tungsten ruthenium silicide WRu5Si4 (space group P4/mmm) by r²SCAN → formation energy -0.55 eV/atom
PCl5 (space group P4/nmm) by LDA (remark: doubtful: it includes the strain energy of another functional's geometry) → formation energy -0.75 eV/atom [expt.: PCl5 (P4/n): formation enthalpy -443.5 kJ/mol, or -0.7661 eV/atom (298 K)]
titanium tin carbide Ti3SnC (space group Pm-3m) by rSCAN (remark: doubtful: it includes the strain energy of another functional's geometry) → formation energy -0.67 eV/atom
zirconium tantalum carbide Zr3TaC2 (space group C2/m) by LDA (remark: doubtful: it includes the strain energy of another functional's geometry) → formation energy -0.62 eV/atom
Zr4Ta4TeSe3 (space group I4mm) by HSE06+D3(BJ) → formation energy -0.90 eV/atom
scheelite LuNbO4 by PBEsol → formation energy -3.20 eV/atom
Pd-Cu compound PdCu4 (space group Immm) by RPA@r2SCAN → formation energy -0.07 eV/atom
molybdenum tin silicide Mo6SnSi (space group P4/mmm) by rMS-RPBEl → formation energy 0.10 eV/atom
Ge5S2SeTe2 (space group C2/m) by PBEsol → formation energy -0.17 eV/atom
lanthanum zinc aluminum silicide LaZnAl2Si (space group I4mm) by optB86b-vdW (remark: doubtful: it includes the strain energy of another functional's geometry) → formation energy -0.47 eV/atom
Hf-Hg-Bi compound Hf6HgBi2 (space group P-62m) by rev-vdW-DF2 (remark: doubtful: it includes the strain energy of another functional's geometry) → formation energy -0.08 eV/atom
Mn-Ni-Al compound MnNi2Al4 (space group R-3m) by PBEsol → formation energy -0.50 eV/atom
calcium lead selenide Ca3PbSe4 (space group P4/mmm) by MACE-MPA-0 (machine-learned potential) → formation energy -1.67 eV/atom
yttrium scandium indium nitride YScIn2N4 (space group I-4m2) by PET-MAD-S 1.6 (machine-learned potential) → formation energy -0.99 eV/atom
strontium lead hafnium oxide SrPb2Hf3O9 (space group Cmmm) by PBEsol → formation energy -2.89 eV/atom
Ti-Cu compound TiCu3 (space group Pm-3m) by HSE06 (remark: doubtful) → formation energy 0.16 eV/atom
GeCl2F2 (space group Fdd2) by rev-vdW-DF2 → formation energy -1.71 eV/atom
yttrium zinc antimonide Y2ZnSb4 (space group P-4m2) by HSE06 (remark: doubtful: it includes the strain energy of another functional's geometry) → formation energy -0.80 eV/atom
CdZrSi2O7 (space group C2) by optB86b-vdW (remark: doubtful: it includes the strain energy of another functional's geometry) → formation energy -2.85 eV/atom
NaBrI6 (space group R-3m) by PBEsol → formation energy -0.59 eV/atom
In4Al2N3As3 (space group P3m1) by HSE06 (remark: doubtful: it includes the strain energy of another functional's geometry) → formation energy -0.05 eV/atom
Cd2GeSe4 (space group P1) by r²SCAN → formation energy -0.49 eV/atom
Ta-Co compound TaCo2 (space group I4_1/amd) by PET-OMat-S (machine-learned potential) → formation energy -0.22 eV/atom
B3AlSb3As (space group Pmm2) by SCAN+rVV10 → formation energy 0.26 eV/atom
magnesium platinum phosphide MgPt5P (space group P4/mmm) by SevenNet-l3i5 (machine-learned potential) → formation energy -0.60 eV/atom
Ca-Y-Cu-Sn compound CaYCu2Sn2 (space group P-3m1) by SOGGA → formation energy -0.56 eV/atom
Sc2Zr2Se3S3 (space group Pm) by r2SCAN+SOC → formation energy -1.85 eV/atom
C5H5ClIP (space group P2_1/m) by PET-OMAD-S+D3(BJ) (machine-learned potential) → formation energy 0.03 eV/atom
barium manganese germanide BaMn2Ge2 (space group I4/mmm), FM spin arrangement by vdW-DF2 → formation energy -0.26 eV/atom
magnesium zinc platinum silicide MgZnPt3Si (space group R3m) by PBEsol → formation energy -0.65 eV/atom
Ce-Ni-In compound CeNi2In (space group Fm-3m) by r²SCAN → formation energy -0.31 eV/atom
BTl3Al3Sb7 (space group R3m) by r²SCAN → formation energy 0.12 eV/atom